Simulation summary

According to SevenNet-0 (machine-learned potential), monoclinic CsBe4As2P [C2/m, no. 12] has a C44 of 18.59 GPa, a Poisson's ratio (Hill) of 0.292, an aggregate compressional wave velocity VP of 4.145 km s⁻¹, a speed of sound (shear waves, polycrystal) of 2.247 km s⁻¹ and an elastic-constant Debye temperature TD of 283.8 K.